First-principles data

Calculations on double perovskite NbScBa₂O₆ with LDA yield a calculated smallest direct gap of 2.635 eV.

With revM11, we obtain for Cd₂SiTe₄ (I4̄2m, no. 121) (on the lattice of Mg2SiTe4) a calculated smallest direct gap of 6.355 eV.

Calculations on LuAcNa₂Te₄ (P2/m, no. 10) with MN15 yield a calculated smallest direct gap of 3.250 eV.

Calculations on LiRhTe2 (R-3m) with PBEsol0 yield a calculated smallest direct gap of 2.148 eV.